Computed values

nickel monoaluminide (space group Pm-3m, no. 221), randomly distributed B_Al substitutional defects, c = 11.8/100 per lattice site, or 24% relative to Al sites only, static ions, directional average; LDA + Kubo-Greenwood on PBEsol geometries (remark: the lattice partly rebuilt itself on relaxing; not fully relaxed); residual resistivity ρ0 74.2 μΩ-cm; concentration-normalised residual resistivity of the defects 6.3 μΩ cm per % of sites